Computed values

crystal; space group; system; functional; remark; directionally averaged hole effective mass (harmonic mean) [m0]
Li2TaO3; C2/m, monoclinic; C2/m ordered phase; r2SCAN; -; 1.659
KSc2NbO6; C2/m, monoclinic; -; r2SCAN; doubtful; 2.408
carbon dioxide-III; Cmce, orthorhombic; -; r2SCAN; -; 3.171
Al8C2S7O; Cm, monoclinic; (010) in-plane biaxial strain of +1.5%; MS-PBEl; doubtful; 0.898
Sr2MgH6; P-3m1, trigonal; [11-20] axis strained uniaxially by +2%; HSE06; doubtful; 0.515
BaAgPSe4; I-4, tetragonal; -; MGGAC; doubtful; 2.437
C28H26Pb2; P-1, triclinic; -; rVV10; doubtful; 3.024
GdSbO4; P2/c, monoclinic; -; HSE12s; doubtful; 1.716
LaY4LuO9; Cm, monoclinic; -; r2SCAN; doubtful; 3.579
Rh2O3(II)-type indium oxide; -; -; TPSS; doubtful; 1.980
Sn2HfS4Se2; C2/m; -; SG4; doubtful: the gap is so narrow that the bands may be inverted; 0.330
C3Cl3BrN2S3; P21/m, monoclinic; -; r²SCAN+D3(BJ)+SOC; doubtful; 3.450
C9H5N; P-1; at 3 GPa; r²SCAN+D4; doubtful; 2.543
Bi2GeN2O2; P-3m1, trigonal; -; LDA; -; 0.929
KAgMnCl6; P312; -; r2SCAN; doubtful; 4.458
Mg3Pb5S8; R3m, rhombohedral; -; r2SCAN; -; 1.392